* trigonal Ca2SnI6 (space group P-31m, No. 162), at 300 K: r2SCAN+rVV10 phonon thermal conductivity along the a axis 1.2 W m⁻¹ K⁻¹, κL along b 1.2 W m⁻¹ K⁻¹, lattice thermal conductivity κl in the c direction 0.43 W m⁻¹ K⁻¹
* rhombohedral BiScSe3 (space group R3m, No. 160): r2SCAN+rVV10 and r2SCAN highest thickness-shear piezoelectric coupling K² 5.0 %, highest transverse thin-film piezoelectric coefficient e31,f 0.79 C/m2, (e31,f²/ε)_max 2.0 GPa
* defect chalcopyrite HgAl2Se4 (space group I-4): DFT (r2SCAN) (remark: signs depend on the cell's orientation) r41 (ionic) -2.36 pm/V, r63 (ionic) -2.12 pm/V, r51 (ionic) 0.29 pm/V, r13 (ionic) -0.01 pm/V
* orthorhombic Ba3AlSb3 (space group Cmce, No. 64), at 600 K: r2SCAN+rVV10 cutoff frequency for 50% of the phonon heat transport in 100 nm grains 31 cm^-1, cutoff frequency for 90% of the phonon heat transport in 100 nm grains 73 cm^-1
* trigonal CaBiSbO6 (space group P-31c, No. 163), at 600 K: DFT (r2SCAN) 3rd-order/2nd-order force ratio in percent for thermal displacements with classical statistics 19, percent 4-phonon contribution to τ⁻¹ of heat-carrying phonons 7, coherence contribution to lattice thermal conductivity in percent 10
* tetragonal MgCd2ZnTe4 (space group I-4, No. 82): DFT (r2SCAN) n (E ⊥ c) 2.610, nc 2.595
* orthorhombic Mg7SiN6 (space group Ibam, No. 72), holes: HSE06 with spin–orbit coupling 600 K Seebeck coefficient when doped to 1e+18 carriers per cubic centimeter 648 μV/K, 600 K Seebeck coefficient when doped to 1e+19 carriers per cubic centimeter 450 μV/K, 600 K Seebeck coefficient when doped to 1e+20 carriers per cubic centimeter 263 μV/K, 600 K Seebeck coefficient when doped to 1e+21 carriers per cubic centimeter 125 μV/K
* orthorhombic Sr2ZnAsP (space group Cmc21, No. 36): r2SCAN+rVV10 and r2SCAN position of the strongest Raman peak 105 cm^-1, strongest Raman peak area as % of total spectral area 21, differential Raman cross section per unit volume of the strongest line 860 ×10⁻⁹ per cm per sr, combined scattering efficiency of all Raman-active modes 4200 ×10⁻⁹ per cm per sr, average electronic dielectric constant 8.70
* half-Heusler HoNiSb, holes: r2SCAN with spin–orbit coupling (remark: The undoped crystal's own electrons and holes change the coefficient by 10 μV/K or more up to 10¹⁹ per cm³ at 600 K and up to 10²⁰ at 900 K, and the second set's often at heavier doping and lower temperature too. Those values hang on the gap, and on giving electrons and holes the same relaxation time. In the DFT code and without spin-orbit coupling, HSE06 gives these bands a gap of 0.44 eV) maximum PF/τ at 300 K 9.9 ×10¹⁰ W/(m K² s), maximum PF/τ at 600 K 28 ×10¹⁰ W/(m K² s), maximum PF/τ at 900 K 49 ×10¹⁰ W/(m K² s)
* Cu2ZnGeTe2S2 (space group C2): DFT (r2SCAN) specific isochoric heat capacity cv at T = 298 K 0.320 J/g·K
* Sr3Y2Ge3O12 garnet: DFT (r2SCAN) maximum phonon frequency 787 cm^-1, mean phonon frequency 347 cm^-1, equivalent Debye temperature for the first phonon frequency moment 666 K, width of the widest forbidden frequency range between phonon bands 144 cm^-1, zero-point vibrational energy 64.6 meV/atom, specific isochoric heat capacity cv at T = 298 K 0.454 J/g·K
* hexagonal Y3CuGeS7 (space group P63, No. 173): DFT (r2SCAN) Fröhlich polaron binding energy Ep (hole) 56 meV, electron Fröhlich polaron binding energy 45 meV